Simulation summary

[CHGNet 0.3.0 (machine-learned potential)] Co6WTa (space group No. 123), -0.8% biaxial strain in the (001) plane: elastic strain energy = 0.896 meV per atom, avg. in-plane stress (+ = tension) = -1.568 GPa
[GGA-PBE] AlInSb2 (space group No. 115), -1.5% biaxial strain in the (001) plane: elastic strain energy = 3.110 meV per atom, avg. in-plane stress (+ = tension) = -1.025 GPa
[CHGNet 0.3.0 (machine-learned potential)] wurtzite AlSb (space group P63mc), +0.8% biaxial strain in the (0001) plane: elastic strain energy = 0.955 meV per atom, avg. in-plane stress (+ = tension) = 0.532 GPa
[PET-MAD-S 1.6+D3(BJ) (machine-learned potential)] LaOBiS2, 2D slab, +2% biaxial strain in its plane: elastic strain energy = 8.079 meV per atom, average in-plane stress σ2D (+ tensile, − compressive) = 3.790 N/m
[GFN1-xTB (tight binding)] GaIn3N4 (space group No. 6), -2% biaxial strain in the (001) plane: elastic strain energy = 5.807 meV per atom, avg. in-plane stress (+ = tension) = -2.867 GPa
[GGA-PBE] strontium carbide-II (space group No. 15), -3% uniaxial strain along [001]: elastic strain energy = 0.924 meV per atom, uniaxial stress (tension positive) = -0.417 GPa
[GGA-PBEsol] Ni3CoTi2Si6 (space group No. 38), +3% uniaxial strain along [001], other dimensions held (remark: doubtful): elastic strain energy = 7.952 meV per atom
[PET-OMat-S (machine-learned potential)] Cu3Au-type Pt3Ti, +1% biaxial strain in the (110) plane: elastic strain energy = 3.900 meV per atom, avg. in-plane stress (+ = tension) = 4.029 GPa